Computed values

compound, space group, case, method, result
RbAuS, "Cmcm, no. 63", "temperature: 300, bands: hse06, carriers: holes, doping: 19", perturbation theory (r2SCAN), ε_∞ (AMSET input) 4.2
AgBaTeF, "P4/nmm, no. 129", -, r2SCAN+rVV10, volumetric mass density 6.65 g/cm^3; energy above the lowest-energy combination of other phases -57 meV atom⁻¹; atomization energy per atom 4.41 eV per atom
Dy4B7N7Cl12, "P3, no. 143", -, r2SCAN+rVV10, ΔE_f -2.08 eV per atom
CaYInTe3, "Imm2, no. 44", -, PBE, net spin moment 0.00 μB/atom
RbNbCl6, "F-43m, no. 216", -, r2SCAN+rVV10, volumetric mass density 2.70 g/cm^3; energy above the lowest-energy combination of other phases 26 meV atom⁻¹; atomization energy per atom 3.73 eV per atom
HfClF3, "P21/m, no. 11", -, "r2SCAN, of the electrons alone, at long wavelengths", birefringence δ 0.146; refractive index (RI) 1.658
Tc2PdAl2, "I4/mmm, no. 139", -, anisotropic Eliashberg theory in PBEsol, anisotropic Eliashberg T_c 0.0 K
SrBePF, "P4/nmm, no. 129", -, r²SCAN, net spin moment 0.00 μB/atom
Hg2As3Br, C2/c, -, r2SCAN+rVV10, lowest zone-centre optical mode frequency 31 cm^-1; wavenumber of the highest vibrational mode at the Brillouin zone center with TO–LO splitting 263 cm^-1; mean wavenumber of the polar vibrational modes 66 cm^-1
Na5Bi4, "I4/mmm, no. 139", -, "r2SCAN+rVV10, for the best-conducting or the mean polarisation", lowest plasmon energy (best-conducting or mean polarization) 3.98 eV
MgHfWO6, "P312, no. 149", -, r²SCAN, volumetric mass density 7.90 g/cm^3; atomization energy per atom 6.62 eV per atom
Hf3TiO8, "Fmm2, no. 42", -, r²SCAN, computed band-gap energy 3.84 eV
Si5H4, "Imm2, no. 44", -, r²SCAN, volumetric mass density 1.70 g/cm^3; energy above the lowest-energy combination of other phases 85 meV atom⁻¹; atomization energy per atom 3.55 eV per atom
Y2O2(SO4), "C2/c, no. 15", -, HSE06, computed minimum direct energy gap 7.07 eV
Si2B3O4N3, Cmm2, no spin, r²SCAN, ΔE_f -2.12 eV per atom
ScNi2Si3, I4/mmm, -, r²SCAN, volumetric mass density 4.86 g/cm^3; energy above the lowest-energy combination of other phases 12 meV atom⁻¹; atomization energy per atom 5.23 eV per atom; N(E_F) 0.37 per eV per atom